Computed values

formula  space group  system  functional  remark  ⁹¹Zr isotropic hyperfine coupling constant [MHz]
monoclinic ZrO₂  -  chlorine dopant on an oxygen site adjacent to the oxygen vacancy, charge -2, spin 1/2, on the O site with 4 Zr at a mean 2.21 Å and the O site with 3 Zr at a mean 2.09 Å, about C1 symmetry, nucleus: Zr with 7 O at 2.06 to 2.25 Å, 3.44 Å from the atom with the most spin  DD-PBE0 on HSE06 geometries  hardly checked against measurements for such a metal; much of the isotropic part may be the PAW potential's error; the isotropic part is numerically unsure by about 3 MHz; the orbital term is left out, and may be large; the isotropic part lacks core polarization  -5.79
monoclinic HfZrO₄  Pc, monoclinic  hafnium vacancy adjacent to the oxygen vacancy, polar orthorhombic phase, Hf and Zr in alternate (001) planes, charge -3, spin 1/2, on the O site with 2 Hf and 1 Zr at a mean 2.11 Å, about C1 symmetry, nucleus: Zr with 6 O at 2.02 to 2.28 Å, with the most spin  HSE06  hardly checked against measurements for such a metal; much of the isotropic part may be the PAW potential's error; the isotropic part is numerically unsure by about 3 MHz; the orbital term is left out, and may be large; the isotropic part lacks core polarization  -123